Computed values

[r2SCAN+rVV10] cubic ZnS(110) grown on Cr2O3(01-12): work of separation = 0.584 J m-2, minimum distance across the interface d_min = 2.04 Å, interfacial dipole shift = 0.385 eV
[r2SCAN+rVV10] P63/mmc Ti(10-10) on Pna21 BeSiN2(010), fit 3 (remark: this method failed a lab check: work of separation): work of separation = 3.33 J m-2
[r2SCAN+rVV10] PtGe(001) grown on AlGaAs2(001) [zincblende (100)] (remark: this method failed a lab check: work of separation): work of separation = 1.50 J m-2
[r2SCAN+rVV10] WO3(001) grown on Rh2O3(100): work of separation = 1.04 J m-2, minimum distance across the interface d_min = 1.95 Å, interfacial dipole shift = 1.41 eV
[r2SCAN+rVV10] MgAg(100) grown on Ca2SiO4(100) (remark: this method failed a lab check: work of separation): work of separation = 0.871 J m-2
[r2SCAN+rVV10] Cu(111)/N-ended Ta2N(0001) interface: work of separation = 1.97 J m-2, min(W_sep, 2γ_metal) = 1.97 J m-2, contact angle = 86.3 deg, interfacial distance = 1.56 Å
[r2SCAN+rVV10] RuSe2(100) grown on KN3(001): work of separation = 0.847 J m-2, minimum distance across the interface d_min = 2.35 Å, interfacial dipole shift = 0.373 eV
[r2SCAN+rVV10] Ni(111)/Sc2Si2O7(110) interface (remark: this method failed a lab check: a work of adhesion's change between two substrates): work of separation = 1.06 J m-2, min(W_sep, 2γ_metal) = 1.06 J m-2, contact angle = 125 deg